First-principles data

* amorphous InGaZnO4 of low density (5.53 g/cm³), O atom (bonded to 1 In and 2 Ga at 1.82 to 2.10 Å), defect-free, quenched sample 8: r2SCAN with semicore states (remark: such values missed their lab check; a learned potential made the glass) quadrupole coupling C_Q of ¹⁷O 5.55 MHz